First-principles data

| Compound | System | Method | Remark | Result |
|---|---|---|---|---|
| Al in place of one Ti atom 4.0 Å below the Al-terminated Al3Ti(110) surface | - | rev-vdW-DF2 | - | vertical position of Al above the clean surface's outermost atoms -3.82 Å; displacement Δr of Al from its nominal lattice site 0.20 Å; Al-to-nearest-Al distance 2.76 Å; Al Bader charge -0.03 e; max. host atom displacement 0.24 Å |
| gas-phase ion-pair formation e⁻ + Ru(Me-amd)(CO)2 → Ru(CO)2⁺ + Me-amd⁻ + e⁻ | Me-amd: N,N'-dimethylacetamidinato | ωB97M-V//ωB97X-D3(BJ) | not checked against measurements; far from the other functionals | thermodynamic threshold (T = 0 K) 9.53 eV |